{"formula": "ordered AlSb0.5As0.5", "sg": "#123", "xc": "rev-vdW-DF2", "average volume per atom [Å³/atom]": 21.3}
{"formula": "magnesium cadmium zinc oxide MgCd2ZnO4", "sg": "#156", "xc": "DFT-PBEsol", "remark": "without LO-TO splitting", "highest Γ-point phonon frequency [1/cm]": 571}
{"formula": "V4Cr", "sg": "R-3m", "case": "at 12 GPa", "xc": "PET-OMAD-S (machine-learned potential)", "average volume per atom [Å³/atom]": 11.8}
{"formula": "Ge6Se2Te3S", "sg": "C2", "xc": "DFT-r2SCAN", "remark": "without LO-TO splitting", "highest Γ-point phonon frequency [1/cm]": 262}
{"formula": "lithium cadmium nitride Li4CdN2", "sg": "#166", "xc": "DFT-PBEsol", "bulk modulus B [GPa]": 67}
{"formula": "barium zirconium tin oxide Ba2ZrSnO6", "sg": "#225", "xc": "PET-MAD-S 1.6+D3(BJ) (machine-learned potential)", "average volume per atom [Å³/atom]": 14.4}
{"formula": "MgLaNi2Ga2 intermetallic", "sg": "#164", "xc": "DFT-r2SCAN", "ab-plane electron-phonon resistivity at 300 K [uOhm cm]": 21.25, "phonon-limited electrical resistivity ρ_c at 300 K [uOhm cm]": 63.49, "λ_ep": 0.483, "electron mean free path at 300 K [nm]": 5.876}
{"formula": "Li2RbPSe2S2", "sg": "#42", "xc": "DFT-r2SCAN", "formation energy per atom [eV per atom]": -1.04}
{"formula": "rocksalt BaO", "sg": "#225", "case": "under biaxial strain of +0.5% in the (110) plane", "xc": "AK13", "calculated lowest direct bandgap [eV]": 3.518, "observed": "unstrained BaO (NaCl type, Fm-3m): smallest direct gap 3.98 eV (single crystal, 2 K, direct gap at X point)"}
{"formula": "silver gold oxide Ag3AuO2", "sg": "#166", "xc": "LDA (VWN)", "calculated bandgap [eV]": 0.37}
{"formula": "Al7P4Sb3", "sg": "#146", "xc": "DD-r2SCANH", "calculated bandgap [eV]": 2.09}
{"formula": "Ag2HgSiSe4", "sg": "I-42m", "case": "+4.5% shear strain between [110] and [001]", "xc": "DFT-PBEsol", "remark": "without LO-TO splitting", "highest Γ-point phonon frequency [1/cm]": 396}